Calculated properties

We ran r2SCAN meta-GGA on hexagonal Cu6GeWS8(10-11) surface (space group P6_3mc, no. 186) (outermost layer 4 S, subsurface Cu2S2, from the bulk band edges) and found that its E_vac − E_CBM is 4.2 eV. We ran r²SCAN+rVV10 with HSE06 band edges on As_i in tetragonal InAsS4 (space group I-4, no. 82) (remark: further charges may be stable) and found that its number of unpaired electrons per defect of charge +3 is 0.00, its number of unpaired electrons per defect of charge +2 is 1, its number of unpaired electrons per defect of charge +1 is 0.00, its number of unpaired electrons per defect of charge 0 is 1 and its number of unpaired electrons per defect of charge -1 is 0.00. When the (101) surface of BiMnS2Cl (space group Pnma) (ending in Cl over S, from the bulk band edges) is calculated with HSE06 hybrid DFT, the IP is 6.5 eV. When Rh_Hg in cubic Rh2HgSe4 (space group Fd-3m, no. 227) is calculated with r²SCAN with HSE06 band edges, the zero-phonon line for hole capture in charge state -1 is 0.75 eV, the Franck–Condon relaxation energy on hole trapping by the -1 charge state is 0.07 eV, the peak photon energy emitted if hole capture by the -1 charge state is radiative is 0.68 eV and the full width at half maximum of the emission band at 300 K for hole capture at charge -1 is 0.14 eV.